With r2SCAN meta-GGA, we obtain for an In atom (bonded to 5 O; 2.77 Å from the defect) at interstitial H (charge +1; as a hydroxyl; nearest metals Ga at 2.4 Å, Ga at 2.6 Å, In at 2.7 Å, In at 2.8 Å and In at 2.8 Å) in amorphous InGaZnO4 (remark: such values missed their lab check, which had only other elements; a learned potential made the glass) a nuclear quadrupole interaction constant C_Q(¹¹⁵In) of 137 MHz and a η (EFG) of 0.79.